film of WN(0001) (P-6m2) on InF<sub>3</sub>(01-12) (R-3c) / r2SCAN+rVV10 / shortest distance across 2.04 Å / interface dipole -0.08 eV
Fm-3m VH2(111) on P-3m1 HfS2(0001) / r2SCAN+rVV10 / shortest distance across 2.35 Å / interface dipole -0.70 eV
film of ZrN(100) (Fm-3m) on LaP(100) (Fm-3m) / r2SCAN+rVV10 / shortest distance across 2.72 Å / interface dipole -1.30 eV
film of CoGe(110) (C2/m) on Ge<sub>4</sub>As<sub>2</sub>Te<sub>7</sub>(0001) (R-3m) / r2SCAN+rVV10 / shortest distance across 2.36 Å / interface dipole 0.26 eV